DFT results

O₈Pd₆Zr (space group Fm3̄m, No. 225), temperature: 300
functional: Boltzmann equation in r2SCAN
average lattice thermal conductivity at 300 K (r2SCAN): 18.8 W/m·K
lattice thermal conductivity along the least conductive direction at 300 K (BTE, r2SCAN): 18.83 W/m·K
anisotropy factor κ_lat(max)/κ_lat(min) at T = 300 K from the BTE with the r2SCAN meta-GGA: 1.00
r2SCAN BTE mode-averaged phonon linewidth normalized by frequency at 300 K: 0.67 %
relative coherence contribution to the lattice thermal conductivity at 300 K (BTE, r2SCAN): 1.54 %